With PBEsol on HSE06 geometries, we obtain for F on the O site paired with Y on the Hf site in monoclinic HfO2 (space group P2_1/c) (charge -1, spin 1/2, on the O site with 3 Hf at a mean 2.08 Å, about C1 symmetry, nucleus: Hf with 7 O at 2.07 to 2.25 Å, 3.19 Å from the atom with the most spin) (remark: hardly checked against measurements for such a metal; the orbital term is left out, and may be large; the isotropic part lacks core polarization) an isotropic ¹⁷⁷Hf hyperfine coupling a of -10.5 MHz and an axial ¹⁷⁷Hf hyperfine coupling b (A∥ = a + 2b) of 5.60 MHz. With PBEsol on HSE06 geometries, we obtain for antisite Si on the Hf sublattice paired with Y on the Hf site in zircon-type HfSiO4 (charge -2, spin 1/2, about C1 symmetry, nucleus: Hf with 8 O at 2.03 to 2.31 Å, 3.45 Å from the atom with the most spin) (remark: the isotropic part lacks core polarization) an isotropic ¹⁷⁷Hf hyperfine coupling a of -1.37 MHz and an axial ¹⁷⁷Hf hyperfine coupling b (A∥ = a + 2b) of -0.06 MHz. With DD-PBE0 on HSE06 geometries, we obtain for F on the O site paired with La on the Hf site in ZrHfO4 (space group Pc) (polar orthorhombic phase, Hf and Zr in alternate (001) planes, charge -1, spin 1/2, on the O site with 1 Hf and 2 Zr at a mean 2.11 Å, about C1 symmetry, nucleus: Hf with 7 O at 2.05 to 2.25 Å, 3.21 Å from the atom with the most spin) (remark: hardly checked against measurements for such a metal; the isotropic part lacks core polarization) an isotropic ¹⁷⁷Hf hyperfine coupling a of -6.61 MHz and an axial ¹⁷⁷Hf hyperfine coupling b (A∥ = a + 2b) of 3.89 MHz. Calculations on Hf on the Si site paired with P on the Si site in α-quartz SiO2 (charge 0, spin 1/2, about C1 symmetry, nucleus: Hf with 5 O at 1.91 to 2.82 Å, part of the defect, 3.17 Å from the atom with the most spin) with PBEsol on HSE06 geometries (remark: this charge is never the stable one; the isotropic part lacks core polarization) yield an isotropic ¹⁷⁷Hf hyperfine coupling a of 6.32 MHz and an axial ¹⁷⁷Hf hyperfine coupling b (A∥ = a + 2b) of 0.28 MHz. Calculations on Hf on the In site paired with Mg on the In site in bixbyite In2O3 (charge +1, spin 1/2, on the In site with 6 O at a mean 2.18 Å and the In site with 6 O at a mean 2.19 Å, about C1 symmetry, nucleus: Hf with 6 O at 2.04 to 2.18 Å, part of the defect, 4.98 Å from the atom with the most spin) with PBEsol on HSE06 geometries (remark: the isotropic part lacks core polarization) yield an isotropic ¹⁷⁷Hf hyperfine coupling a of 0.06 MHz and an axial ¹⁷⁷Hf hyperfine coupling b (A∥ = a + 2b) of 0.06 MHz. Calculations on Hf on the Al site paired with an Al-site vacancy in sapphire (Al2O3) (charge +2, spin 2, about C1 symmetry, nucleus: Hf with 6 O at 1.93 to 2.22 Å, part of the defect, 4.4 Å from the atom with the most spin) with HSE06 (remark: the ground state is unsure; the isotropic part lacks core polarization) yield an isotropic ¹⁷⁷Hf hyperfine coupling a of -0.64 MHz and an axial ¹⁷⁷Hf hyperfine coupling b (A∥ = a + 2b) of 0.07 MHz.